According to PET-OMAD-S (machine-learned potential), orthorhombic Y$_2$AlSi$_2$ [Immm] (+1% biaxial strain parallel to (001)) (remark: without LO-TO splitting) has a highest zone-center phonon frequency of 374 cm⁻¹.
At the PET-OMat-S (machine-learned potential) level, RuRh2Al3 [P4/mmm] (remark: without LO-TO splitting) shows a highest zone-center phonon frequency of 372 cm⁻¹.